amorphous InGaZnO4, Zn atom (neighbours O at 1.97, 1.98, 2.11, 2.12 and 2.20 Å; nearest metal Zn at 2.83 Å), defect-free quenched configuration #7 / LAK ΔSCF on r²SCAN geometries (remark: not checked against measurements; a learned potential made the glass) / Zn 2p core-level shift (CLS) from the mean Zn binding energy in the pristine film -0.24 eV